amorphous Si3N4 with 4.3 NH2 and 4.3 NH per nm², reaction [C5H9O2]* + Mo(CO)6 → [C5H9O2]Mo(CO)5* + CO at a full inhibitor layer of pivalic acid (bound by tBuCOOH + NH2* → C5H9O2* + NH3; 3.4 per nm²), 1.16 nm² cell; optB88-vdW//r2SCAN+rVV10 (remark: not checked against measurements; its edge-sharing tetrahedra may be unusually reactive; one patch of a glass that a learned potential made; the slab has a lower form); reaction energy (from the separated reactants to the adsorbed products): 1.23 eV; reaction energy (from the separated reactants to the separated products): 1.28 eV